Formula & Space group & Case & Functional & Remark & Result \\
\hline
anatase TiO2 & I41/amd & F on O's site next to Y on Ti's site, charge 0, atom: Y with 5 O at 2.12 to 2.23 Å and 1 F at 2.25 Å, part of the defect & PBEsol ΔSCF on r2SCAN geometries & such values missed their lab check, which had only other elements & Y 3d BE shift referenced to the yttrium-on-titanium defect with charge -1 0.46 eV \\
wurtzite AlN & P63mc & Sr on Al's site & HSE06 hybrid DFT & a lower state may be missing; not checked against measurements & ZPL (e⁻ capture at q = 0) 4.30 eV; reorganisation energy λ for electron capture by a centre of charge 0 0.82 eV; average phonon energy for electron capture in charge state 0 74 meV; lower bound on the Huang–Rhys factor S for electron capture in charge state 0 11.0; configuration-coordinate crossing-point barrier for electron capture by the 0 charge state 3.69 eV; emission peak energy for radiative electron capture in charge state 0 3.48 eV \\
α-quartz GeO2 & P3121 & vacancy of Ge, charge -3, spin 1/2, about C1 symmetry, nucleus: O with 2 Ge at 1.73 to 1.89 Å, part of the defect, 3.89 Å from the atom with the most spin & HSE06 hybrid DFT & this charge is never the stable one & oxygen-17 hyperfine interaction tensor eigenvalue closest to zero 0.17 MHz; intermediate-magnitude principal value of the ¹⁷O hyperfine tensor 0.18 MHz; largest-magnitude principal value of the ¹⁷O hyperfine tensor -0.29 MHz; core-polarization contribution to the ¹⁷O isotropic hyperfine coupling constant -0.01 MHz \\
CSi & P6_3mc, hexagonal & polytype 4H, tensile axis [10-11], other σ_ij = 0 & RPBE & - & true stress in tension at 15% strain 44.8 GPa; true stress in tension at 17.5% strain 47.7 GPa; true stress in tension at 18.5% strain 47.9 GPa; true stress in tension at 20% strain 47.3 GPa; true stress in tension at 22.5% strain 36.7 GPa \\